Compound & Space group & Case & Theory & Remark & Result \\
\hline
χ-Co3W(10-11) surface & - & - & r²SCAN & - & specific surface energy 3.15 J/m^2 \\
AgBaFTe & P4/nmm, no. 129 & - & HSE06 with spin-orbit coupling where it matters, at 300 K & - & HSE06 density-of-states hole mass m_dh 1.05 m_e \\
Mn5Si3-type pentaniobium trisilicide(10-11) surface & - & - & r²SCAN & - & specific surface energy 2.36 J/m^2 \\
BaBiCaLaO6 & Cmme, no. 67 & no spin & r2SCANh & - & theoretical min. direct gap 3.75 eV; ρ 6.74 g/cm^3 \\
BrMoO4Sm(001) surface & C2/m, no. 12 & - & band alignment in G0W0 (on r2SCAN's bands) & 4f levels left out & ionization energy (G0W0) 8.75 eV \\
α-rubidium telluride & Pnma, no. 62 & - & r²SCAN & - & enthalpy of formation -1.20 eV atom⁻¹ \\
BaF2O7Si2Y2 & P-1, no. 2 & - & r²SCAN & - & ρ 4.63 g/cm^3; decomposition energy (negative if stable) -6 meV/atom; E_coh 6.59 eV atom⁻¹ \\
AsSe2 & C2, no. 5 & - & r2SCAN+rVV10 & - & volume per atom 26.7 Å³/atom \\